compound  space group  system  method  remark  result
Al3InN3P  P3m1  selenium-on-phosphorus substitution, 1-in-4 replacement  r²SCAN+SOC  -  density of states within about 0.4 eV of the Fermi level 0.061 states/eV per atom
TaMoSe3Te  Cm  -  rVV10  -  density of states within about 0.4 eV of the Fermi level 0.399 states/eV per atom
CaCuPtGe2  I-4m2  Sr substituting for Ca, 1 in 5  r²SCAN+D3(BJ)-ATM  -  density of states within about 0.4 eV of the Fermi level 0.420 states/eV per atom
ZrCo2Si2  I4/mmm  arsenic-on-silicon substitution, 1-in-10 replacement  LDA  -  density of states within about 0.4 eV of the Fermi level 0.620 states/eV per atom
TiZr4HfN6  Pm  -  PBEsol  -  density of states within about 0.4 eV of the Fermi level 0.341 states/eV per atom
In4MnMgS8  R3m  gallium-on-indium substitution (4-fold site), 1-in-8 replacement  PBEsol  not the ground state  density of states within about 0.4 eV of the Fermi level 0.127 states/eV per atom; spin polarisation near the Fermi level 66.35 %; net spin moment of the cell 9.855 μB; largest spin moment on one atom 4.234 μB
BiLa4As2  P21/m  lead-on-arsenic substitution, 1-in-8 replacement  BEEF-vdW  -  density of states within about 0.4 eV of the Fermi level 0.866 states/eV per atom
Zr2Rh2In  P4/mbm  neutral In-on-Rh antisite, 30-atom cell  r2SCAN  -  density of states within about 0.4 eV of the Fermi level 0.572 states/eV per atom
CaNiGa6  P4/mmm  neutral Ga vacancy (5-fold site), 32-atom cell  r2SCAN  -  density of states within about 0.4 eV of the Fermi level 0.303 states/eV per atom
CoV15  Cmmm  manganese-on-vanadium substitution (site 2 of 7), 6.67% Mn substitution  HSEsol  -  density of states within about 0.4 eV of the Fermi level 0.838 states/eV per atom
SnHgCu2S2Te2  C2  -  r²SCAN+SOC  doubtful: the average over energy may be far from the value at the Fermi level itself, and can even change the other way  density of states within about 0.4 eV of the Fermi level 0.113 states/eV per atom
Co2CuAl3  P4/mmm  -  AM05  doubtful: the average over energy may be far from the value at the Fermi level itself, and can even change the other way  density of states within about 0.4 eV of the Fermi level 0.415 states/eV per atom
Ga2CoHf6  P-62m  molybdenum-on-hafnium substitution (13-fold site), 16.7% Mo substitution  WC  -  density of states within about 0.4 eV of the Fermi level 0.959 states/eV per atom
AgGePS  R3m  -  SCAN+rVV10  -  density of states within about 0.4 eV of the Fermi level 0.087 states/eV per atom
HfZrMoRh  F-43m  Ni substituting for Rh, 1 in 8  HSE06  -  density of states within about 0.4 eV of the Fermi level 0.505 states/eV per atom
LaMn4Se8  R-3m  -  SOGGA  -  density of states within about 0.4 eV of the Fermi level 0.659 states/eV per atom; spin polarisation near the Fermi level -38.85 %; largest spin moment on one atom 2.478 μB
AuTi4C2As  P-6m2  -  r2SCAN  -  density of states within about 0.4 eV of the Fermi level 0.613 states/eV per atom
Zr5Si4  P63/mcm  -  PBEsol  -  density of states within about 0.4 eV of the Fermi level 0.518 states/eV per atom
Pt2Si3  P63/mmc  arsenic-on-silicon substitution (6-fold site), 1-in-24 replacement  r2SCAN  -  density of states within about 0.4 eV of the Fermi level 0.282 states/eV per atom
Y4Rh3Pd  P4/mmm  neutral Rh-on-Pd antisite, 32-atom cell  HSE06  -  density of states within about 0.4 eV of the Fermi level 0.426 states/eV per atom
Ca2Y2Au3  R-3m  neutral Ca vacancy, 28-atom cell  MVS  -  density of states within about 0.4 eV of the Fermi level 0.763 states/eV per atom
Al3Zn4CuLa2  P-4m2  neutral aluminum on the lanthanum site, 30-site supercell  r2SCAN  -  density of states within about 0.4 eV of the Fermi level 0.404 states/eV per atom
Pt6WV  P-6m2  neutral vanadium on the platinum site (site 1 of 2), 24-site supercell  r²SCAN+SOC  -  density of states within about 0.4 eV of the Fermi level 0.784 states/eV per atom
ε-Al8Fe5  -  zinc-on-iron substitution (13-fold site), 1-in-10 replacement  MS1  -  density of states within about 0.4 eV of the Fermi level 0.383 states/eV per atom; spin polarisation near the Fermi level -21.92 %; net spin moment of the cell 12.77 μB; largest spin moment on one atom 2.094 μB
D03 AlCu3  -  ruthenium-on-aluminum substitution, 1-in-8 replacement  MS-B86bl  -  density of states within about 0.4 eV of the Fermi level 0.344 states/eV per atom
GaAg2Au2  C2/c  -  r2SCAN  -  density of states within about 0.4 eV of the Fermi level 0.274 states/eV per atom
BiCu6O8  Fm-3m  neutral oxygen vacancy, 30-site supercell  HSE06  -  density of states within about 0.4 eV of the Fermi level 0.369 states/eV per atom
Cu9Co4Ru  P-6m2  silver-on-copper substitution (site 4 of 5), 11.1% Ag substitution  rVV10  -  density of states within about 0.4 eV of the Fermi level 0.825 states/eV per atom; spin polarisation near the Fermi level -44.57 %; net spin moment of the cell 5.754 μB; largest spin moment on one atom 1.522 μB
Al5NbTi2  I4/mmm  -  PBEsol  -  density of states within about 0.4 eV of the Fermi level 0.604 states/eV per atom
Cs2TaClBr5  I4mm  Bi substituting for Ta, 1 in 4  HSE06  -  density of states within about 0.4 eV of the Fermi level 0.381 states/eV per atom
Sn4AgAuPd2  P2/m  neutral tin vacancy (next to 2 Ag, 1 Au and 3 Pd), 32-site supercell  mBEEF  -  density of states within about 0.4 eV of the Fermi level 0.398 states/eV per atom
AlB2-type VB2  P6/mmm  -  BEEF-vdW  -  density of states within about 0.4 eV of the Fermi level 0.391 states/eV per atom